Calculations on the (100) face of tetragonal Fe2AlB2 (iron aluminum boride) (P4/mbm, no. 127) (8.3 Å thick) with PET-OMat-S (machine-learned potential) yield an E_surf of 2.27 J/m2.

With rev-vdW-DF2, we obtain for tetragonal intermetallic Nb4VIr5(110) surface (P4/mmm, no. 123) (8.0 Å thick) (remark: doubtful: it includes the strain energy of another functional's geometry) an E_surf of 3.17 J/m2.

With optB86b-vdW, we obtain for orthorhombic intermetallic TaW2Mo(010) surface (Imm2, no. 44) (4.5 Å thick) (remark: doubtful: it includes the strain energy of another functional's geometry) an E_surf of 3.30 J/m2.

Calculations on cubic CuTeSe(110) surface (P213, no. 198) (8.9 Å thick) with DFT-LDA (remark: doubtful: it includes the strain energy of another functional's geometry) yield an E_surf of 0.64 J/m2.

Calculations on cubic intermetallic ScTiIrNi(110) surface (F-43m, no. 216) (6.6 Å thick) with r2SCAN+rVV10 yield an E_surf of 1.88 J/m2.

With r2SCAN+SOC, we obtain for tetragonal intermetallic YRu4Sn6(001) surface (I-42m, no. 121) (4.9 Å thick) (remark: doubtful: it includes the strain energy of another functional's geometry) an E_surf of 1.48 J/m2.

Calculations on the (110) surface of InAl5 (P4/mmm) (10.4 Å film) with r2SCAN+rVV10 yield an E_surf of 0.92 J/m2.

Calculations on trigonal TiV3C2P2(11-20) surface (P3m1, no. 156) (6.1 Å thick) with DFT (PBEsol) yield an E_surf of 2.84 J/m2.

With LAK, we obtain for trigonal HfZr2SiC4(11-20) surface (P3m1, no. 156) (8.6 Å thick) (remark: doubtful: it includes the strain energy of another functional's geometry) an E_surf of 1.41 J/m2.

Calculations on the (101) surface of PtIn2 (I4/mcm) (8.5 Å film) with DFT (PBEsol) yield an E_surf of 0.91 J/m2.

With r2SCAN+rVV10+SOC, we obtain for the (11-20) surface of CsScS2 (R3m) (13.4 Å film) an E_surf of 0.56 J/m2.

With MACE-MPA-0 (machine-learned potential), we obtain for the (010) face of triclinic VO2 (vanadium oxide) (P-1, no. 2) (5.0 Å thick) an E_surf of 0.53 J/m2.

Calculations on trigonal intermetallic Ag4CuIn(11-20) surface (P3m1, no. 156) (5.9 Å thick) with HSE06 hybrid DFT (remark: doubtful: it includes the strain energy of another functional's geometry) yield an E_surf of 0.75 J/m2.

Calculations on the (11-20) surface of InAl3As2Sb2 (P3m1) (6.4 Å film) with optB88-vdW (remark: doubtful: it includes the strain energy of another functional's geometry) yield an E_surf of 0.55 J/m2.

With r2SCAN meta-GGA, we obtain for hexagonal In3P2As(10-10) surface (P63mc, no. 186) (7.3 Å thick) an E_surf of 0.56 J/m2.

Calculations on the (100) face of tetragonal LaCoSb2 (lanthanum cobalt antimonide) (P4/nmm, no. 129) (10.9 Å thick) with WC (remark: doubtful: it includes the strain energy of another functional's geometry) yield an E_surf of 1.07 J/m2.